TiTbO3F (P2_1/c, No. 14)
functional: HSEsol
density: 6.53 g/cm³
energy above competing phases: 14 meV/atom